MgHBr in Pbca; r2SCAN+rVV10; m*e (∥ layers): 0.47 mₑ; density-of-states mass of conduction electrons: 1.4 mₑ; effective density of states in the conduction band at 300 K: 4.1e+19 cm⁻³; energy separation to the next conduction band: 0.32 eV; mh*: 1.7 mₑ; effective hole mass in the layer plane: 1.3 mₑ